{"formula": "amorphous ternary oxide containing gallium and zinc in a mole ratio of 1 to 1", "case": "O atom (bonded to 3 Ga and 1 Zn; to 3 Ga without the defect; 2.82 Å from the defect) at interstitial H (charge -1; as H on metal; nearest metals Zn at 1.6 Å, Zn at 2.2 Å, Zn at 2.4 Å, Zn at 2.8 Å and Ga at 2.8 Å)", "xc": "HSE06 on r2SCAN geometries", "remark": "such values missed their lab check; a learned potential made the glass; usually not the lowest form at this charge; includes a lasting rearrangement of the glass", "quadrupole coupling C_Q of ¹⁷O [MHz]": 3.08}